According to PBEsol, Pt3AuInSn (space group P3m1) (remark: without LO-TO splitting) has a highest phonon wavenumber at q = 0 (without LO–TO splitting) of 185 cm⁻¹.
At the HSE06+D3 level, AgAsCO (space group P21/m) shows a frequency of the lowest Γ-point optical mode (negative values denote imaginary frequencies) of 32.47 cm⁻¹.